Computed values

crystal	space group	system	functional	remark	result
Cd3Zn2Te4Se	Cm, #8	at 6 gigapascals	SG4	-	mean electron effective mass 0.08 m_e
SrTaNO2	Pmc2_1, #26	+2% strain applied along the [010] axis	PET-MAD-S 1.6 (machine-learned potential)	-	energy relative to the unstrained cell 2.541 meV/atom; uniaxial stress, positive in tension 3.008 GPa
Ta3Mo5	Imm2, #44	(100) in-plane biaxial strain of +2%	DFT-PBEsol	-	volume 16.5 Å³/atom
Cu3In2Bi	Amm2	-	SevenNet-0 (machine-learned potential)	without LO-TO splitting	highest zone-center phonon frequency 182 cm-1
FeInPb	Ima2, #46	-	MACE-MPA-0 (machine-learned potential)	without LO-TO splitting	highest zone-center phonon frequency 153 cm-1
scheelite-type SrMoO4	-	at 16 gigapascals	DSH	-	calculated smallest direct gap 6.651 eV
SnGeSe2	C2/m, #12	+1% strain applied along the [0001] axis	DFT-r2SCAN	-	calculated band gap 0.00 eV
GeSiC2	R3m, #160	at 4.5 gigapascals	rev-vdW-DF2	-	volume 11.5 Å³/atom
ZrS	P63/mmc	-	PET-OMat-S (machine-learned potential)	-	bulk modulus 135 GPa
NbOBr2I	C2, #5	-	DFT (LDA)	-	hole mass (harmonic mean over directions) 2.255 m_e
Fe4SiGe3	Cm, #8	non-spin-polarized	DFT-r2SCAN	-	density of states within about 0.4 eV of the Fermi level 1.091 states/eV per atom
NbSbO5	P4/nmm, #129	in the unit cell of NbVO5	DFT-PBEsol	-	elastic constant C33 142.5 GPa; elastic constant C44 41.29 GPa; Poisson's ratio (Hill average) 0.380; longitudinal speed of sound in a polycrystal 5.761 km/s; transverse speed of sound in a polycrystal 2.535 km/s; elastic Debye temperature 359.9 K